DFT results

Task: estimate the MACE-MPA-0 (machine-learned potential) result for the (10-10) surface of rhombohedral CNb2O (space group R-3m) (4.6-Å-thick slab).
Answer: surface energy 2.17 J/m2

Task: estimate the r2SCAN result for the (11-20) surface of rhombohedral CCaN2 (space group R-3m) (3.7-Å-thick slab).
Answer: surface energy 0.63 J/m2